Computed values

Within r²SCAN+rVV10//rev-vdW-DF2, the surface reaction CO(ads) → C(ads) + O(ads) on Ru(0001) with 11.8 preadsorbed O atoms per nm² (A = 1.02 nm²) (remark: the same calculation in rev-vdW-DF2 missed its lab check on clean surfaces' barriers) is found to have an activation barrier from the adsorbed reactant of 4.05 eV, a reverse activation barrier from the separately adsorbed products of 1.76 eV, an energy of the transition state relative to the gas-phase reactant of 2.23 eV and an energy of the transition state less that on the clean surface, both relative to the gas of 2.38 eV.

Within RPBE//rev-vdW-DF2, CH$_{2}$NH$_{2}$* decomposition to CH$_{2}$* + NH$_{2}$* on an Si-terminated MnP-type RhSi(011) slab with axes labelled so that b < a < c is found to have an activation barrier from the adsorbed reactant of 0.93 eV.

the reaction Ir(C2H4)2(Cp)* → Ir(C2H4)2* + (Cp)* on Ir(211) was studied in rev-vdW-DF2 (remark: this method missed its lab check; it probably has a faster way to split; DFT didn't follow the whole path), where its activation barrier from the adsorbed reactant equals 0.55 eV and its energy of the transition state relative to the gas-phase reactant equals -3.12 eV.

OCHNCHO* → CHNCHO* + O* on Cu(111) was studied in rev-vdW-DF2 (remark: this method missed its lab check), where its activation barrier from the adsorbed reactant equals 2.29 eV.